Calculated properties

WC gives GaPd$_{2}$Ta in P4/mmm a calculated E$_{gap}$ of 0.00 eV. HSE06+D3 gives CdI2-type SiS$_{2}$ (-1% uniaxial strain along [11-20]) a calculated E$_{gap}$ of 2.17 eV. GGA-PBEsol gives SiTe$_{2}$ in I-42d (+0.8% uniaxial strain along [001]) a calculated E$_{gap}$ of 0.74 eV. HSE12 predicts that GeTiO$_{4}$ in Cc has a calculated E$_{gap}$ of 6.87 eV.